Calculated properties

Compound & Symmetry & System & Functional & Remark & Result \\
\hline
bilayer of GaSe-type Ga2SSe (S-Ga-Ga-Se from the bottom) on ZrS2 in AbC CbbC stacking & - & sites lettered from the bottom, anions in capitals, strained to a common lattice & rev-vdW-DF2 & not checked against measurements & potential step (top vacuum minus bottom vacuum) 423.3 mV \\
hydroxylated α-phase Al$_2$O$_3$(0001) at 15.3 bridging OH per nm² & - & reaction O-H* + GeBr4 → O-GeBr3* + HBr (first ligand exchange), 1.37 nm² cell & r2SCAN+rVV10 & - & reaction-induced change in the cell's outward surface dipole, with any gaseous byproduct removed, relative to the surface before the step -0.40 e Å \\
reaction Co(iPr-amd)2* → Co(CH3CH(CH2)NC(CH3)NCH(CH3)CH3)(iPr-amd)* + H* on Co/Si-terminated CoSi(100) precovered with 0.6 iPr-amd per nm² & - & 1.56 nm² cell, iPr-amd: N,N'-diisopropylacetamidinate & optB88-vdW//rev-vdW-DF2 & the same calculation in rev-vdW-DF2 missed its lab check on clean surfaces' barriers; the barrier may be far too high, as the path may not begin at the reactant's lowest pose & E$_{TS}$ relative to the gas-phase reactant -1.67 eV \\
Hf$_{0.5}$Zr$_{0.5}$O$_2$:Mg (Pca2₁, 3.12% cation-site substitution, 1.56% of O sites vacant for charge balance) & - & (001) film at +3% biaxial strain, one quasi-random Zr16Hf15MgO63 cell, uniform polarization reversal with oxygen crossing the cation planes, through Pbcm & r2SCAN+rVV10 & - & average anion displacement during polarization switching, measured against the cations 0.771 Å; effective charge per anion over the polarization reversal path -2.08 e \\
Si$_3$N$_4$/Si(001) interface with a nearby nitrogen vacancy & - & 2.1 Å into the amorphous Si3N4 from interface 1 & HSE06 hybrid DFT & one site in one model; shallow levels aren't counted; a lower state of another sort isn't counted & equilibrium trap charge state with E$_F$ at E$_v$ of Si 1 e; defect charge state with the Fermi level at the Si conduction band edge 0.00 e \\
single Mg adatom at a close-packed step of Ta(110) & - & - & transition-state theory on PBEsol & the same calculation in r2SCAN+rVV10 missed its lab check on barriers; only a scale, as the barrier is under 3 kT & terrace hopping rate per path at 250 °C 1.1e+11 s⁻¹; terrace hopping rate per path at 400 °C 2e+11 s⁻¹ \\
interstitial O defect in the near-interface region of an amorphous Al$_2$O$_3$/monolayer MoS$_2$ stack & - & 5.5 Å into the amorphous Al2O3 from interface 1, bonded to 2 Al + 1 O at charge +1, bonded to 3 Al at charge -2, Fermi level at the VBM of monolayer MoS2, against O2 molecules & r2SCAN+rVV10 & one site in one model; its depth differs with its charge; not checked against measurements & defect formation energy in charge state -1 0.97 eV \\
vacant Ge site near the boundary between GeO$_2$ and a Ge(001) substrate & - & 5.1 Å into the Ge from interface 1, at a site bonded to 4 Ge & r2SCAN meta-GGA & one site in one model; not converged with the cell's size; the same calculation in HSE06 missed its lab check & -1/-2 trap level above the germanium valence band edge 0.07 eV \\
reaction Co(tmeda)(C2H4)* → Co(C2H4)* + tmeda* on Co(0001) & - & tmeda: tetramethylethylenediamine & harmonic transition-state theory on optB88-vdW//rev-vdW-DF2 & the same calculation in rev-vdW-DF2 missed its lab check on barriers; the barrier may be too low, as DFT didn't follow the whole path & log10 of the forward rate coefficient in s⁻¹ at 200 °C 1.6; log10 of the forward rate coefficient in s⁻¹ at 300 °C 3.6; log10 of the forward rate coefficient in s⁻¹ at 400 °C 5.0; log10 k$_b$ (s⁻¹ per site, unit coverages) at 300 °C 3.8 \\
isolated slab with 6 metal-atom layers built from bulk P21/c Hf$_{0.5}$Zr$_{0.5}$O$_2$ in the (001) orientation & - & Hf and Zr in alternate planes, 2×1 cell, bare, doped with 1 Y for Hf and 1 interstitial H per 53 Å² cell, dopants in the second cation layer at the face with the lower vacuum level before doping & LDA on r2SCAN+rVV10 geometries & not checked against measurements; includes a move of the H to the surface & ΔE$_{sol}$ for host + bixbyite Y$_2$O$_3$ + H$_2$O → doped host + monoclinic HfO$_2$ -1.094 eV per Y; doping-induced shift in the vacuum-level offset (high-E$_{vac}$ side minus low-E$_{vac}$ side, as assigned before doping) 1.34 eV \\
zinc-blende ZnS & F-43m & Na on Zn's site next to a vacancy of Zn, charge -1 & r2SCAN meta-GGA & - & Bader effective charge of an individual S atom at a distance of 2.2 Å from the defect center -0.55 e; S Bader charge (mean of 4 atoms, 2.9 Å from defect centre) -0.97 e; Zn Bader charge (mean of 2 atoms, 3.3 Å from defect centre) 0.90 e; Bader effective charge of an individual S atom at a distance of 3.6 Å from the defect center -0.47 e; Bader effective charge of an individual S atom at a distance of 3.8 Å from the defect center -0.96 e; Bader effective charge of an individual S atom at a distance of 3.9 Å from the defect center -0.92 e \\
RuCl2(CO)3 adsorbed on Ru(0001) precovered with 23.6 B per nm² & - & 1.02 nm² cell & r2SCAN+rVV10//rev-vdW-DF2 & the same calculation in rev-vdW-DF2 missed its lab check on clean surfaces; the surface itself rearranges; the layer has a lower arrangement that the search missed; the search may have missed a lower arrangement of the layer & E$_{ads}$ (negative if bound) -2.72 eV \\
vitreous GeSe & - & reaction Ge-Ge + H2O → Ge-OH + H-Ge of one molecule with one Ge-Ge bond, at one 2.59 Å bond picked for a low transition state and for a low product, with the attacked Ge bonded to 2 Se and 1 Ge, and the leaving Ge to 3 Se and 1 Ge at angles of 107°, 116° and 122° to the bond & PBE0-D3(BJ) on r2SCAN+rVV10 geometries & a learned potential made the glass & computed E$_g$(Γ) before the molecule arrives 1.97 eV; computed supercell band gap at Γ with the unreacted molecule nearby 1.94 eV; computed E$_g$(Γ) of the product cell 1.95 eV \\
initially bare m-ZrO$_2$(-111) after adsorption of 3.0 HCl/nm² & - & removal of one surface atom as H2O(g), 1.33 nm² cell & HSE06//r2SCAN+rVV10 & not checked against measurements; a rebuilt layer, which a real surface needn't reach; an upper bound & energy of removal at the most favourable site found, using surface ligands where any are needed 1.05 eV \\
AlTa$_2$C & P6$_3$/mmc & interstitial Cl diffusion, at the highest saddle for diffusion within the (001) plane, Cl next to 3 Al and 3 Ta and 1 C, host Al displaced off the lattice sites & r2SCAN meta-GGA & - & lower vibrational energy ħω of Cl perpendicular to the migration path (host atoms fixed) 36 meV; higher vibrational energy ħω of Cl perpendicular to the migration path (host atoms fixed) 40 meV \\
amorphous Ga-Zn oxide (Ga:Zn = 1:2) & - & Ga atom (neighbours O at 1.81, 1.84, 1.87 and 1.88 Å; nearest metal Zn at 2.68 Å), defect-free, quenched sample 6 & HSE06 ΔSCF on r2SCAN geometries & not checked against measurements; a learned potential made the glass & Ga 2p XPS binding energy shift vs. the mean over Ga atoms in the defect-free film 0.14 eV \\
the reaction CuI* + H* → Cu* + HI* on Al-terminated θ-CuAl2(001) precovered with 19.2 H per nm² & - & 1.46 nm² cell & RPBE//rev-vdW-DF2 & the layer rearranges into a higher form than its reference, and a lower one may exist; the path's real top is probably higher; only an estimate, as no saddle converged; the clean surface's value is doubtful & change in apparent activation energy relative to the clean surface, both measured from the gas phase 0.28 eV \\
bixbyite La$_2$O$_3$ & - & La-site In, on the 8a site with 6 O neighbours at a mean 2.45 Å, with the pure elements as reservoirs & HSE06 hybrid DFT & a hybrid suits this metal reservoir poorly; not checked against measurements & midgap formation energy 5.68 eV; stable charge state q at midgap E$_F$ 0.00 e; energy of formation for net charge +2 with the electron chemical potential at the VBM 4.23 eV; energy of formation for net charge 0 with the electron chemical potential at the VBM 5.68 eV; energy of formation for net charge -2 with the electron chemical potential at the VBM 13.31 eV \\
gaseous InMe(vinyl) & - & name: methyl(vinyl)indium & binary-encounter-Bethe (BEB) theory on Hartree-Fock orbitals with an ωB97M-V threshold & this method missed its lab check & total electron-impact ionization cross section at the peak 12.4 Å² \\
amorphous Ga-Zn oxide (Ga:Zn = 1:5) & - & O atom (bonded to 4 Zn; 2.23 Å from the defect) at an O vacancy holding two H (charge +2; as one H on metal and a hydroxyl; the missing O was bonded to 4 Zn; nearest metals Zn at 1.9 Å, Zn at 1.9 Å, Zn at 2.3 Å, Zn at 2.9 Å and Zn at 3.1 Å) & HSE06 on r2SCAN geometries & such values missed their lab check; a learned potential made the glass & ¹⁷O NMR quadrupolar coupling parameter C_Q -2.67 MHz \\
Ta$_4$N$_5$ & I4/m & Ta-site Zr, rich limits set by the pure elements or spontaneous vacancies, ignoring other compounds & r2SCAN meta-GGA & not checked against measurements & heat of solution of bulk zirconium at the Ta-rich limit -1.33 eV; heat of solution of bulk zirconium at the N-rich limit -3.29 eV \\
amorphous In-Ga-Zn oxide (In:Ga:Zn = 1:3:6) & - & O atom (bonded to 2 In and 2 Zn at 2.03 to 2.20 Å), defect-free, quenched sample 5 & HSE06 on r2SCAN geometries & such values missed their lab check; a learned potential made the glass & ¹⁷O NMR quadrupolar coupling parameter C_Q -3.36 MHz \\
the reaction Ir(CH2CHCHCH2)* → Ir* + CH2CHCHCH2* on Ir(100) & - & - & harmonic transition-state theory on RPBE//rev-vdW-DF2 & - & log10 of the forward rate coefficient in s⁻¹ at 200 °C 0.7; log10 of the forward rate coefficient in s⁻¹ at 300 °C 2.8; log10 of the forward rate coefficient in s⁻¹ at 400 °C 4.3; log10 k$_b$ (s⁻¹ per site, unit coverages) at 300 °C 3.5 \\
monoclinic HfO2 & P21/c & Si on Hf's site next to Si on Hf's site, net spin 0 μB at charge -2 and 1 μB at charge -3, in a metastable form at charge -2 & HSE06 hybrid DFT & a lower electronic state was found; one charge is never the lowest (negative U); the pair isn't bound at some charges; one vibration describes it poorly; the host also self-traps holes; such values missed their lab check & full width at half maximum of the emission band at 0 K for hole capture at charge -3 0.41 eV \\
gaseous GeCl3OCH2CH3 & - & - & ωB97X-D3(BJ) & - & total dipole moment 1.97 D \\
ordered Hf$_{0.5}$Zr$_{0.5}$O$_2$ & P2$_1$ & interstitial Au, an ordered alloy & r2SCAN with HSE06 band edges & a lower state may be missing; the carriers may be the host's own & zero-phonon line (ZPL) for hole capture at q = -1 2.97 eV; Franck–Condon shift for hole capture at charge -1 1.02 eV; average phonon energy for hole capture in charge state -1 52 meV; Huang–Rhys factor (lower bound) for hole capture in the -1 charge state 19.8; classical energy barrier for hole capture by multiphonon emission at charge -1 0.92 eV; full width at half maximum of the emission band at 300 K for hole capture at charge -1 0.62 eV \\
CH$_3$C(CH$_3$)CH$_3$* → CH$_3$C(CH$_2$)CH$_3$* + H* on Si-terminated tetragonal WSi$_2$(112) with 14.5 preadsorbed Si atoms/nm² & - & 1.24 nm² cell & harmonic transition-state theory on RPBE//rev-vdW-DF2 & the surface itself rearranges; the layer rearranges into a lower form than its reference; an adsorbed state may be short-lived; the search may have missed a lower arrangement of the layer & log10 of the forward rate coefficient in s⁻¹ at 200 °C -4.6; log10 of the forward rate coefficient in s⁻¹ at 300 °C -1.5; log10 of the forward rate coefficient in s⁻¹ at 400 °C 0.7 \\
Al-O bond cleavage in Al(OH)$_2$(H$_2$O)-OAl(OH)$_2$(H$_2$O) by (COOH)2(aq), with Al(OH)$_2$(H$_2$O)-OAl(OH)$_2$(H$_2$O) as a model cluster for Al$_2$O$_3$ & - & 3 further explicit waters, etchant at 1 mol/L, a path on which the metal first binds the new group & ωB97M-V/SMD//B3LYP-D4 & this method missed its lab check; includes the metal's uptake of water; the metal may hold too few waters; forms with a further bridge, which can be much lower, were left out & relative Gibbs energy of the pre-reactive complex (25 °C, separated reactants as zero) -50.5 kJ/mol; ΔG‡(TS1) vs. separated reactants (Al–O formation, 25 °C) -16.6 kJ/mol; free energy of intermediate 1 (bond not yet cleaved, new ligand other than water bound to the metal) at 25 °C with respect to the separated reactants -60.6 kJ/mol; relative free energy of TS2 at 25 °C (Al-O bond formation, separated reactants taken as zero) -39.4 kJ/mol \\
Mo(CO)6 adsorbed on hydroxylated bixbyite In2O3(111), with 3.4 bridging OH per nm² & - & coverage 0.56 per nm², intact & ωB97M-V//r2SCAN+rVV10 & not checked against measurements & adsorption energy E$_{ads}$ (negative = exothermic) -0.78 eV \\
ZrCl4 adsorbed on bare Ag(111) & - & coverage 0.87 per nm², intact & rev-vdW-DF2 & the same calculation in r2SCAN+rVV10 missed its lab check & adsorption energy E$_{ads}$ (negative = exothermic) -0.45 eV \\
Si$_2$H$_6$* dissociation to SiH$_3$SiH$_2$* + H* over F-precovered (15.4 nm⁻²), Si-terminated C54-TiSi$_2$(111) & - & 1.36 nm² cell & optB88-vdW//rev-vdW-DF2 & the same calculation in rev-vdW-DF2 missed its lab check on clean surfaces' barriers; the layer has a lower arrangement that the search missed; the surface itself rearranges; counts from the reactant's rearranged layer; the top may be too high, as its layer is in a higher form than the reactant's; may include a further rebuilding of the surface; it binds differently on the clean surface & change in apparent activation energy relative to the clean surface, both measured from the gas phase 1.67 eV \\
zinc-blende InP & F-43m & Mg on In's site next to Se on P's site, in its lowest form at each charge & DD-r2SCAN & - & relaxation volume in charge state 0 3.6 Å3; dE_f/dε for biaxial strain in the (001) plane, tension positive, q = 0 -14 meV/%; dE_f/dε for uniaxial stress ∥ [110] (ε > 0 in tension, q = 0, min. over orientations) -9 meV/%; rate of change of the formation energy with uniaxial-stress tensile strain along [110], q = 0, highest value over orientations -5 meV/% \\